Simulation summary

Q: What does transition-state theory on ωB97M(2)//PBE0-D3(BJ) give for the gas-phase reaction Ir(iPr-amd)(chd) + H2 → IrH(chd) + HiPr-amd (chd: 1,3-cyclohexadiene, iPr-amd: N,N'-diisopropylacetamidinato) (remark: not checked against measurements; the saddle lies below the separated products; oxidative addition wasn't searched)?
A: The decadic logarithm of the rate per molecule (s⁻¹) at T = 400 °C with 100 Pa of the co-reactant is -2.1.